DFT results

formula & space group & case & theory & remark & result \\
\hline
cyclo[C(C)CCHCHCHCH]_ad → CCHCHCHCHCC_ad on the (110) surface of Mo & - & - & harmonic transition-state theory on r2SCAN+rVV10//rev-vdW-DF2 & the same calculation in rev-vdW-DF2 missed its lab check on barriers & 200 °C forward rate constant, log10(k/s⁻¹) 4.2; 300 °C forward rate constant, log10(k/s⁻¹) 5.8; 400 °C forward rate constant, log10(k/s⁻¹) 6.9; log10 k$_{r}$ (s⁻¹) for the reverse reaction at 300 °C -2.4 \\
formation of trigonal bipyramidal [TiF$_{3}$(OH)(H$_{2}$O)] (singlet) from distorted octahedral [TiF$_{3}$(OH)(H$_{2}$O)$_{2}$] (singlet) in water & - & atom balance closed with H2O(liq) & r2SCAN-D4/SMD//B3LYP-D4 with no outer waters & not checked against measurements & standard free energy change ΔG° at 25 °C 15.4 kJ/mol \\
hexagonal BN & - & cobalt on the boron site & DFT-HSE06 & a charge may not be stable; this method missed its lab check & lowest stable defect charge state -2 e \\
2H-WS$_{2}$ (space group P63/mmc) with V replacing 2% of the W atoms (3.7×10²⁰ cm⁻³) & - & bulk layered material, ordered neutral dopants, lattice constants fixed at pristine r2SCAN+rVV10 values, SOC neglected & r2SCAN on r2SCAN+rVV10 geometries & not checked against measurements & Fermi energy below the valence band edge for jellium doping of the pure host to the same hole density 0.268 eV \\
neutral O atom interacting with a neutral Ta atom in vacuum & - & lowest unrestricted SCF solution located & scalar-relativistic r2SCAN & - & N$_{α}$ − N$_{β}$ at R = 0.5 Å 1; N$_{α}$ − N$_{β}$ at R = 0.6 Å 1; N$_{α}$ − N$_{β}$ at R = 0.7 Å 1; N$_{α}$ − N$_{β}$ at R = 0.9 Å 3; N$_{α}$ − N$_{β}$ at R = 1 Å 3 \\
H interstitial (H_i) near the interface, o-HfO$_{2}$(100) on a-SiO$_{2}$ & - & z = 0.8 Å into a-SiO$_{2}$ (z = 0 at interface 2), nearest bonded atoms 1 O at q = +1 and 2 Hf at q = -1 & DFT-HSE06 & one site in one model; its depth differs with its charge; this method missed its lab check; includes rebonding & configuration coordinate displacement ΔQ for the +1/-1 transition 8.2 amu^½ Å \\
perovskite CaTiO3 & - & (001) film clamped to the lattice of SrVO3, space group P21/m & DFT-PBEsol & not checked against measurements; its symmetry isn't settled & strain energy relative to the unstrained cell 0.7 meV per formula unit; average biaxial stress (+ tensile, − compressive) 0.9 GPa; misfit strain u$_{m}$ (biaxial, u$_{m}$ > 0 for tension) 0.18 % \\
($\bar{1}$11)-oriented monoclinic HfO$_{2}$ after surface hydroxylation (2.3 × 10¹⁴ terminal and 2.3 × 10¹⁴ bridging OH groups/cm²) & - & surface O atom (bonded to 2 H and Hf; donating an H bond to O; 0.4 Å above the adsorbate-free surface's top heavy atom) beside reacted acetic acid (split into C2H3O2 (on Hf) and H (on O)), adsorption density 0.76 nm⁻² & r2SCAN ΔSCF on r2SCAN+rVV10 geometries & its lab check passed, but had no case like this; other products may be lower & O 1s core-electron binding energy (CEBE) from the adsorbate-free substrate's vacuum level on a scale anchored to one measured line 538.47 eV; O 1s binding energy shift relative to the substrate peak 3.27 eV; O 1s initial-state shift vs. the substrate line 1.34 eV; final-state term of ΔE$_{B}$(O 1s) relative to the substrate peak 1.93 eV \\
freestanding ZrO$_{2}$ membrane with (001) faces and 12 cation layers, derived from the polar oIII polymorph (Pca2_1) & - & bare slab, polar direction along c, face labels follow the polarization of the bulk-truncated structure & r2SCAN+rVV10 & not checked against measurements; the film left that phase as it relaxed, and what it became depends on the search & d_7,8 (cation layers numbered from the P+ surface) 2.326 Å; d_8,9 (cation layers numbered from the P+ surface) 2.846 Å; d_9,10 (cation layers numbered from the P+ surface) 2.319 Å; d_10,11 (cation layers numbered from the P+ surface) 2.850 Å; d_11,12 (cation layers numbered from the P+ surface) 2.276 Å \\
gas-phase dipolar dissociation e⁻ + As(NH$_{2}$) → As⁺ + NH$_{2}$⁻ + e⁻ & - & - & B2GP-PLYP-D3(BJ)//ωB97X-D3(BJ) & not checked against measurements; a ground state's spin is unsure; an atom's spin-orbit lowering may be too small & thermochemical threshold E$_{th}$(0 K) 11.61 eV \\
the reaction Mo((CH3)3CN)* → MoN* + CH3C(CH3)CH3* on Mo/N-terminated β-Mo2N(001) & - & - & harmonic transition-state theory on optB88-vdW//rev-vdW-DF2 & the same calculation in rev-vdW-DF2 missed its lab check on barriers; the barrier may be too low, as DFT didn't follow the whole path & log10 of the reverse rate constant in s⁻¹ at 300 °C, per site at unit coverages -0.2 \\
CoSi2 & Fm-3m & fluorite-type structure, under a constant hydrostatic pressure of 8 GPa, in shear on (001) along [110], other stresses relaxed, stress and strain counted from the hydrostatic state & DFT-r2SCAN & - & true (Cauchy) shear stress when sheared by 1.4% 1.52 GPa; true (Cauchy) shear stress when sheared by 3.5% 3.82 GPa; true (Cauchy) shear stress when sheared by 7% 7.40 GPa; true (Cauchy) shear stress when sheared by 10.5% 10.2 GPa \\